DFT results

1. CuAl2 (I4/mcm), Ar trapped at a vacancy of Al: r2SCAN+rVV10 on rescaled r2SCAN geometries (remark: not checked against measurements; the small cell strains the interstitial, raising its energy) log10 of the vacancy concentration per host atom required to trap 50% of the Ar at 100 °C -36.2, log10 of the vacancy concentration per host atom required to trap 50% of the Ar at 400 °C -20.2, log10 of the vacancy concentration per host atom required to trap 50% of the Ar at 800 °C -12.8
2. titanium(III) nitride (TiN) (Fm-3m, #225), Ar trapped at a vacancy of Ti: PBEsol on rescaled r2SCAN geometries (remark: not checked against measurements; the small cell strains the interstitial, raising its energy) log10 of the vacancy concentration per host atom required to trap 50% of the Ar at 100 °C -82.7, log10 of the vacancy concentration per host atom required to trap 50% of the Ar at 400 °C -45.3, log10 of the vacancy concentration per host atom required to trap 50% of the Ar at 800 °C -28.0
3. ruthenium monoaluminide (RuAl) (Pm-3m, #221), Ar trapped at a vacancy of Al: r2SCAN+rVV10 on rescaled r2SCAN geometries (remark: not checked against measurements; the small cell strains the interstitial, raising its energy; the lone vacancy reconstructs, with one Ru atom moved from its own site to a site of Al) log10 of the vacancy concentration per host atom required to trap 50% of the Ar at 100 °C -80.0, log10 of the vacancy concentration per host atom required to trap 50% of the Ar at 400 °C -44.2, log10 of the vacancy concentration per host atom required to trap 50% of the Ar at 800 °C -27.6
4. copper (Cu) (Fm-3m, #225), Ar trapped at a vacancy: r2SCAN meta-GGA (remark: not checked against measurements; the small cell strains the interstitial, raising its energy) log10 of the vacancy concentration per host atom required to trap 50% of the Ar at 100 °C -57.2, log10 of the vacancy concentration per host atom required to trap 50% of the Ar at 400 °C -31.3, log10 of the vacancy concentration per host atom required to trap 50% of the Ar at 800 °C -19.2
5. molybdenum (Mo) (Im-3m, #229), Ar trapped at a vacancy: RPBE on rescaled r2SCAN geometries (remark: not checked against measurements) log10 of the vacancy concentration per host atom required to trap 50% of the Ar at 100 °C -98.3, log10 of the vacancy concentration per host atom required to trap 50% of the Ar at 400 °C -54.7, log10 of the vacancy concentration per host atom required to trap 50% of the Ar at 800 °C -34.5
6. scandium trialuminide (Al3Sc) (Pm-3m, #221), Ar trapped at a vacancy of Al: RPBE on rescaled r2SCAN geometries (remark: not checked against measurements; the small cell strains the interstitial, raising its energy) log10 of the vacancy concentration per host atom required to trap 50% of the Ar at 100 °C -45.9, log10 of the vacancy concentration per host atom required to trap 50% of the Ar at 400 °C -25.4, log10 of the vacancy concentration per host atom required to trap 50% of the Ar at 800 °C -15.8